Calculated properties

orthorhombic Pt$_3$PdLu$_4$P$_4$ in Fmm2, orthorhombic by DFT (r2SCAN) → avg. distance from Pd to its 3 NNs 2.347 Å
Pd3Pt5B4 in Cm by DFT (r2SCAN) → avg. distance from Pd to its 3 NNs 2.172 Å, avg. distance from Pt to its 3 NNs 2.127 Å